Simulation summary

Formula, Symmetry, Case, Method, Result
TaP (tantalum phosphide), "I41md, #109", "[110] axis strained by -2.4%, remaining dimensions unchanged", WC, "energy relative to the unstrained structure 14.26 meV atom⁻¹; uniaxial stress (+ tensile, − compressive) -12.60 GPa"
As3Ga6P2Sb, "P-4m2, #115", "+3% (001) biaxial strain, out-of-plane dimension fixed", DFT-r2SCAN, energy relative to the unstrained structure 20.09 meV atom⁻¹; mean biaxial stress (tension positive) 4.397 GPa
Sr2Ga2Al2TeS7, Cm, +1.2% uniaxial strain along [100], PET-OMAD-S (machine-learned potential), "energy relative to the unstrained structure 0.492 meV atom⁻¹; uniaxial stress (+ tensile, − compressive) 0.551 GPa"
InGaS3 (indium gallium sulfide), "Cmc21, #36", -1.5% (010) biaxial strain, rVV10, energy relative to the unstrained structure 3.921 meV atom⁻¹; mean biaxial stress (tension positive) -1.837 GPa